First-principles data

compound; system; functional; remark; isotropic ¹¹⁵In HFCC [MHz]; principal value of A(¹¹⁵In) with the smallest magnitude [MHz]; ¹¹⁵In hyperfine coupling tensor principal component (intermediate in magnitude) [MHz]; largest-magnitude principal value of the ¹¹⁵In hyperfine tensor [MHz]
a-InGaZnO4 (low density, 4.75 g/cc); "In atom (neighbours O at 2.07, 2.07, 2.12, 2.20 and 2.26 Å; nearest metal Zn at 2.78 Å; 2.59 Å from the defect) at an O vacancy (charge +1; the missing O was bonded to 2 In, 1 Ga and 1 Zn; nearest metals Ga at 2.1 Å, In at 2.1 Å, Zn at 2.6 Å, In at 2.6 Å and Zn at 3.5 Å)"; HSE06 on r2SCAN geometries; "not checked against measurements; a learned potential made the glass; this method's Ga and In couplings were 30 to 70% too small in two measured radicals; the isotropic part lacks core polarization; this form is never the stable one in HSE06"; 95.0; 93.0; 93.0; 98.0